DFT results

Task: estimate the r2SCAN0 result for MgAl15Hf7O36(PO4) (Pm).
Answer: magnetic moment 0.0 μ_B/atom